clean TiN(100) surface, reaction Ru(cymene)(chd) → Ru(chd)* + cymene* (Ru(cymene)(chd) = (1,3-cyclohexadiene)(p-cymene)ruthenium) at a full inhibitor layer of butanethiol (bound by BuSH → C4H9S* + ½ H2; 5.6 per nm²), 1.78 nm² cell, gas at 10 Pa / transition-state theory on rev-vdW-DF2//r2SCAN+rVV10 (remark: not checked against measurements; a structure isn't fully relaxed; a surface atom is drawn up, over an unknown barrier; from a constrained structure, not a true saddle; its electronic state is in doubt; the final products' energy is unknown; the reference layer relaxed to a lower form; the top may be a constrained point on the way into the layer; with estimated vibrations) / log10 of the net rate per site in s⁻¹, ignoring competing reactions (150 °C) -102.6 / log10 of the net rate per site in s⁻¹, ignoring competing reactions (250 °C) -83.4 / log10 of the net rate per site in s⁻¹, ignoring competing reactions (350 °C) -70.4
a-HfO₂ surface covered with fluorine at 6.7 atoms/nm², reaction [C2H6N]* + MoO2Cl2 → Cl* + [C2H6N]MoO2Cl at a full inhibitor layer of (dimethylamino)trimethylsilane (bound by SiMe3(NMe2) + F* → C2H6N* + SiC3H9F; 2.5 per nm²), 1.19 nm² cell / optB88-vdW//r2SCAN+rVV10 (remark: not checked against measurements; from a constrained structure, not a true saddle; one patch of a glass that a learned potential made; the slab has a lower form) / transition-state energy (relative to the separated reactants) -0.08 eV / activation barrier (from the adsorbed state) 1.14 eV